InSbTe3 in R3m, #160, freestanding sheet, 2 monolayers by PBE+D3(BJ) -> cleavage energy E_cl 0.48 J m-2
Cd2Mg3S3Se3Zn in Cm, #8 by PBEsol -> cell volume per atom 24.7 A^3/atom
indium monophosphide(110) surface, 12.6 Å thick film by PBEsol (remark: doubtful: it includes the strain energy of another functional's geometry) -> specific surface energy 0.68 J m-2; vs experiment: surface energy = 0.86 J/m² ((110) face, fracture surface energy)
GeSi2N4 in P21/m by LAK -> theoretical largest spacing between adjacent energy levels near the Fermi level 4.362 eV, theoretical HOMO-LUMO gap 4.362 eV